Simulation summary

Within r2SCAN+rVV10//rev-vdW-DF2, cyclo[C(CHCH)CHCHCHCH]* on NiSi(010), mixed Ni/Si termination, indexed with b < a < c (remark: the same calculation in rev-vdW-DF2 missed its lab check) is found to have an E_form using CH₄ gas and H₂ gas as references of 7.21 eV.

Within r2SCAN ΔSCF, an O atom (bonded to 4 Hf at 2.08 to 2.50 Å; 2.6 Å from the defect's centre; 3.7 Å into the amorphous HfO2 from the electrode's outer plane) at interstitial O (1.4 Å outside the electrode's outer plane) in a stack of W(110)/a-HfO₂/W(110) (+6.2 O/nm²) (remark: atoms' shifts narrowly missed their lab check; one small model of the interface; the stack has a lower, rebuilt form; the oxide's binding energies are probably too high) is found to have an O 1s BE (vs. E_F, calibrated to one measured line) of 531.43 eV.

the reaction Ru(C6H6)(chd)* + O* → Ru(C6H6)* + cyclo[CH(O)CH2CH2CHCHCH]* on Ru(10-15) precovered with 5.9 O per nm² (1.69 nm² cell, chd: 1,3-cyclohexadiene) was studied in harmonic transition-state theory on optB88-vdW//rev-vdW-DF2 (remark: the same calculation in rev-vdW-DF2 missed its lab check on clean surfaces' barriers; the layer rearranges into a higher form than its reference, and a lower one may exist; an adsorbate's ring lies on the surface, and has nearly left its metal; the barrier may be far too high, as the path may not begin at the reactant's lowest pose; the search may have missed a lower arrangement of the layer; the barrier may be too low, as DFT didn't follow the whole path; a lower path may have been missed; DFT didn't follow the whole path; may be too fast, as any rise to the separated fragments isn't counted), where its log10 of the forward rate constant in s⁻¹ at 200 °C, per site at unit coverages equals -6.9, its log10 of the forward rate constant in s⁻¹ at 300 °C, per site at unit coverages equals -3.5 and its log10 of the forward rate constant in s⁻¹ at 400 °C, per site at unit coverages equals -1.1.

Within PBEsol on HSE06 geometries, a Ga vacancy with added H (charge -2; 3.0 Å into the amorphous InGaZnO4 from the interface; nearest its centre are H at 0.7 Å, O at 1.4 Å and O at 1.5 Å) in a stack of amorphous SiO2 on amorphous InGaZnO4 (remark: atoms' shifts narrowly missed their lab check; one small model of the interface; includes a wider rearrangement of the stack) is found to have a defect-induced initial-state O 1s core-level shift for one atom 1.4 Å from the defect center of -0.40 eV, a defect-induced initial-state O 1s core-level shift for one atom 1.5 Å from the defect center of -0.41 eV, a defect-induced initial-state O 1s core-level shift for one atom 2.0 Å from the defect center of 0.06 eV, a defect-induced initial-state Ga 2p core-level shift for one atom 2.0 Å from the defect center of 0.12 eV, a defect-induced initial-state Zn 2p core-level shift for one atom 2.0 Å from the defect center of -0.16 eV and a defect-induced initial-state In 3d core-level shift for one atom 2.7 Å from the defect center of -0.43 eV.

gaseous MoH2(EtCp)I was studied in r2SCAN-D4//ωB97X-D3(BJ), where its singlet–triplet energy difference (triplet minus singlet) equals 28.4 kJ mol⁻¹.

Within HSE06-D3(BJ)//r2SCAN+rVV10, the ligand transfer F* + AlCl(CH3)2 → CH3* + AlFCl(CH3), which hands CH3 to a top Zr atom (originally bonded to 6 F; already with 1 CH3 in place of as many F) on β-ZrF4(100) (1.54 nm² cell) (remark: not checked against measurements; the product has a lower form) is found to have a ΔE_rxn (separated reactants → separated products) of 0.93 eV and a desorption energy of the product molecule of 1.55 eV.

H₂SO₄ attack on an Al(OH)₂(H₂O)-OAl(OH)₂(H₂O) cluster representing Al₂O₃ with Al–O bond rupture in aqueous medium (extra explicit H2O: 3, etchant: 1 mol/L, preassociated, pathway: metal binds incoming ligand first) was studied in ωB97M-V/SMD//B3LYP-D4 (remark: this method missed its lab check; includes the metal's uptake of water; the metal may hold too few waters; forms with a further bridge, which can be much lower, were left out), where its Gibbs energy change ΔG for forming the prereaction complex from the separated reactants at 25 °C equals -86.8 kJ mol⁻¹, its ΔG‡(TS1) vs. separated reactants (Al–O formation + H transfer, 25 °C) equals -60.5 kJ mol⁻¹ and its relative Gibbs energy of the post-reaction complex (25 °C, separated reactants as zero) equals -90.6 kJ mol⁻¹.

Within RPBE//rev-vdW-DF2, the dissociation of adsorbed AlH(CH₃)F into adsorbed Al(CH₃)F and H on the Al/Ru-terminated RuAl(110) surface (remark: this method puts whole depositions too far uphill) is found to have a reaction energy E_rxn, non-interacting separate adsorbates of 0.16 eV.